First-principles data

silicon carbide [P6_3mc], 30° basal-plane Shockley partial, 4H polytype, Burgers vector 1/3⟨1-100⟩, line along ⟨11-20⟩, glide plane (0001), core structure: shuffle set, without the glide set's core column, dipole array with cores 17 Å apart by DFT (r2SCAN) (remark: not checked against measurements; the cell has little or no gap, so it may not be converged) -> θ_min at the Si core 102 degrees, θ_max at the Si core 117 degrees
InN [P63mc], Frank–Shockley partial, Burgers vector 1/6⟨2-203⟩, line along ⟨11-20⟩, fault plane (0001), lowest core structure found, dipole array with cores 15 Å apart by DFT (r2SCAN) (remark: not checked against measurements; the cell has little or no gap, so it may not be converged) -> θ_min at the N core 93 degrees, θ_max at the N core 133 degrees
gallium(III) phosphide [F-43m], Frank partial at the edge of a vacancy-type faulted loop, Burgers vector 1/3⟨111⟩, line along ⟨110⟩, fault plane (111), core structure: 5/7 ring, with every atom fourfold, dipole array with cores 16 Å apart by DFT (r2SCAN) (remark: not checked against measurements; the cell has little or no gap, so it may not be converged) -> θ_min at the P core 85 degrees, θ_max at the P core 136 degrees
BP [F-43m], 90° Shockley partial, Burgers vector 1/6⟨112⟩, line along ⟨110⟩, glide plane (111), core structure: glide set, with the single-period reconstruction, dipole array with cores 16 Å apart by DFT (r2SCAN) (remark: not checked against measurements; the cell has little or no gap, so it may not be converged) -> θ_min at the P core 88 degrees, θ_max at the P core 140 degrees
carbon [Fd-3m], 30-degree Shockley partial, Burgers vector 1/6⟨112⟩, line along ⟨110⟩, glide plane (111), core structure: glide set, with its core atoms paired along the line, dipole array with cores 11 Å apart by DFT (r2SCAN) (remark: not checked against measurements) -> minimum bond angle in the dislocation core 91 degrees, largest bond angle in the core 125 degrees, minimum Voronoi atomic volume deviation from the bulk value in the core region -6.0 %, max[(V_Voronoi − V_bulk)/V_bulk] over core atoms 9.7 %